DFT results

When a Zn atom (neighbours O at 1.84, 1.91 and 1.99 Å; nearest metal Ga at 2.73 Å; 2.75 Å from the defect) at an O vacancy (charge +2; the missing O was bonded to 2 Ga and 1 Zn; nearest metals Zn at 2.8 Å, Ga at 3.0 Å, Ga at 3.1 Å, Ga at 3.1 Å and Zn at 3.1 Å) in reduced-density amorphous InGaZnO4 (ρ = 5.24 g cm⁻³) is calculated with HSE06 on r²SCAN geometries (remark: such values missed their lab check; a learned potential made the glass; includes a lasting rearrangement of the glass), the quadrupole coupling C_Q of ⁶⁷Zn is 48.3 MHz and the field-gradient asymmetry η is 0.77.